DFT results

Crystal & System & Method & Remark & Bader charge on Sc [e] & Total net charge on the ligands (Bader) [e] & Δz(Sc), outward positive [Å] & Shortest Sc–surface bond length [Å] & Number of surface atoms still bonded to the Sc atom \\
\hline
ScF3(100) at its fivefold site & top Sc atom (originally bonded to 5 F) carrying 3 NMe2 (the surface has 3 F fewer), 1.62 nm² cell & r2SCAN+rVV10 & a state may be metastable; includes a rearrangement of the surface & 2.03 & -1.71 & 1.93 & 2.08 & 3 \\